[DFT-r2SCAN] DyB2C2 in P4/mbm, (100) surface, ending in Dy over B: work function = 2.8 eV
[DFT-r2SCAN] Zr3Pd2PtIn3 in P-62m, hexagonal, (11-21)-oriented surface, a half-occupied layer of Pt termination above In: work function = 4.3 eV
[DFT-r2SCAN] GdPdZn in P-62m, hexagonal, (11-21)-oriented surface, 2 Pd termination above 2 Gd: work function = 3.3 eV
[r2SCAN+rVV10] AuTaTe5 in Cmcm, orthorhombic, (041)-oriented surface, Te (out of TaTe) termination above Te, Au, Te, Te, Ta (out of TaTe) and AuTe2: work function = 4.5 eV
[r2SCAN+U] 2H-BaNiO3 in P63/mmc, hexagonal, (20-21)-oriented surface, a half-occupied layer of Ni termination above O: work function = 5.3 eV
[DFT-r2SCAN] Cr5Al8 in R3m, (10-11) surface, ending in Al over 2 Al: work function = 4.3 eV
[DFT-r2SCAN] Sc3InO in Pm-3m, cubic, (100)-oriented surface, ScIn termination above Sc2O: work function = 3.4 eV
[DFT-r2SCAN] Mg2V4O9 in C2/c, (001) surface, ending in Mg over 3 O: work function = 2.9 eV
[DFT-r2SCAN] Ca2Pd2Ga in C2/c, monoclinic, (001)-oriented surface, a half-occupied layer of Ga termination above Ca: work function = 3.0 eV
[DFT-r2SCAN] Nd3S4 in I-43d, (100) surface, ending in half a plane of S over 2 Nd: work function = 2.6 eV
[DFT-r2SCAN] VFe4AlSi2 in R-3m, (11-20) surface, ending in VFe4AlSi2 over VFe4AlSi2: work function = 4.9 eV
[DFT-r2SCAN] YSc2Zn in Immm, (112) surface, ending in Sc over YZn: work function = 3.4 eV
[DFT-r2SCAN] Zr5Al3 in P63/mcm, hexagonal, (0001)-oriented surface, Zr3Al3 termination above 2 Zr: work function = 4.1 eV [experiment: Zr5Al3 (phase not stated): work function = 3 eV (1550 K, approximate)]
[DFT-r2SCAN] Cu2TiS4 in Imma, (011) surface, ending in half a plane of Cu over Cu and S: work function = 5.7 eV
[DFT-r2SCAN] Ba2RhN2 in I4/mmm, tetragonal, (001)-oriented surface, BaN termination above Rh: work function = 1.4 eV
[DFT-r2SCAN] SrAu5 in P6/mmm, hexagonal, (11-21)-oriented surface, Au termination above SrAu4: work function = 4.2 eV
[DFT-r2SCAN] Co2TiGe in Fm-3m, (100) surface, ending in half a plane of Co over TiGe: work function = 4.0 eV
[DFT-r2SCAN] Hf2MnFe3 in R-3m, (01-12) surface, ending in half a plane of MnFe over Hf: work function = 3.7 eV
[DFT-r2SCAN] V4ZnGeC2 in P-6m2, hexagonal, (0001)-oriented surface, V termination above C: work function = 4.7 eV
[DFT-r2SCAN] Li4Ba in P63/mmc, hexagonal, (10-11)-oriented surface, Li termination above 2 Li: work function = 2.6 eV
[DFT-r2SCAN] MnPt8 in I4/mmm, (100) surface, ending in MnPt2 over 3 Pt: work function = 4.7 eV
[DFT-r2SCAN] Mo9Se11 in P63/m, hexagonal, (10-11)-oriented surface, Se (out of MoSe) termination above Se, Mo (out of MoSe) and 2 Se: work function = 5.5 eV
[DFT-r2SCAN] Sr3Tl5 in Cmcm, orthorhombic, (111)-oriented surface, Sr termination above Sr and 2 Tl: work function = 3.0 eV
[DFT-r2SCAN] Y5Ga3 in C2/m, (010) surface, ending in 2 Y over Y: work function = 3.1 eV